DFT-r2SCAN gives MoAl (Cmcm) a density of 6.755 g cm⁻³, an average nearest-neighbour interatomic distance of 2.603 Å, a unit-cell parameter a of 2.730 Å, a lattice parameter b of 10.07 Å, a c lattice constant of 4.398 Å and a mean distance d_avg of the 2 nearest atoms from the Al site of 2.603 Å.